SnCu₄Ag in F4̄3m / SevenNet-l3i5 (machine-learned potential) / formation energy from the elements: 0.0 eV atom⁻¹
AlCo₂Si in Fm3̄m, FM ordering / HSEsol / bulk modulus B: 225 GPa
SbAs₅S₃Se₆ in Cm, ε_[100] = -3%, uniaxial / r²SCAN+D3(BJ) / hole effective mass (harmonic mean over directions): 0.902 m₀ / E(ε) − E(0): 6.584 meV/atom / σ (uniaxial, tension positive): -2.443 GPa
In2Al2PAs3 in Cmmm, at 2 GPa / LAK / density of states within about 0.2 eV of the Fermi energy: 0.427 states/eV per atom
Hg₂MgS₃ in Cc / SevenNet-0 (machine-learned potential) / lowest zone-centre optic mode frequency (negative when imaginary): 24.52 1/cm
B2 CoTi / HSE03 (remark: doubtful) / density of states within about 0.2 eV of the Fermi energy: 0.357 states/eV per atom / near-E_F spin polarization: 57.57 % / maximum site-projected spin moment: 1.694 μB
SnHfO₄ in I4̄m2 / vdW-DF3-opt1 / volume: 14 Å3/atom
GaAg in Pm3̄m / LDA / formation energy from the elements: 0.1 eV atom⁻¹
TiZnO₃ in R32 / PBEsol / energy per atom referenced to the R3̄-ordered phase with 25% unlike pairs: 49.00 meV/atom
ordered In₀.₆Ga₀.₄As₀.₂Sb₀.₈ in R3m, (0001) biaxial strain, ε = +1% / r2SCAN / calculated band gap E_g: 0.0 eV
Ni₆Co₂FeMn₃ in Pmm2, (001) biaxial strain, ε = +2% / PBEsol (remark: doubtful) / E(ε) − E(0): 11.55 meV/atom
MgSr₂Te₃ in P3̄m1, P3̄m1 ordered phase, 17% dissimilar pairs / LDA (remark: doubtful: it includes the strain energy of another functional's geometry) / formation energy from the elements: -1.4 eV atom⁻¹
GaCuSi₂O₆ in R3, at a pressure of 10 GPa / HSE06 / volume strain ε_V: -4.059 %
Ca₃SeO₆ in R3̄ / WC / hole effective mass (harmonic mean over directions): 2.215 m₀ / arithmetic mean of the Voigt and Reuss shear moduli: 52.80 GPa / Young's modulus (Voigt–Reuss–Hill average): 137.1 GPa / elastic stiffness constant C11: 219.9 GPa / elastic stiffness constant C12: 82.85 GPa
MnRhCoGe in F-43m, +2% uniaxial strain along [111] / LDA / volume: 12 Å3/atom
PdPtCoFe in Pmmm / MS2 (remark: doubtful: it includes the strain energy of another functional's geometry) / formation energy from the elements: -0.2 eV atom⁻¹
C15 Co₂Nb / LDA (remark: doubtful: the average over energy may be far from the value at the Fermi level itself, and can even change the other way) / density of states within about 0.2 eV of the Fermi energy: 1.505 states/eV per atom
Ag₂BaGeSi in I4mm / PET-OMat-S (machine-learned potential) / bulk modulus B: 57 GPa
ZnY2GeN4 in I-42m / HSE06 (remark: without LO-TO splitting) / ω_max(Γ): 699 1/cm
PdBaS₂O in Cmcm / PBEsol / lowest zone-centre optic mode frequency (negative when imaginary): -81.43 1/cm
Sn₃Fe₃Co₂ in Pmmm / r2SCAN / density of states within about 0.2 eV of the Fermi energy: 0.686 states/eV per atom / near-E_F spin polarization: -51.64 % / maximum site-projected spin moment: 2.966 μB
Sn₄AgAu₂ in R3̄m / OFR2 / density of states within about 0.2 eV of the Fermi energy: 0.397 states/eV per atom
InSiTe₃, sheet / TASK / CBM effective mass: 0.38 m₀
Ru₂Ba₄SO₇ in C2/m / r²SCAN+rVV10 / density of states within about 0.4 eV of the Fermi energy: 0.522 states/eV per atom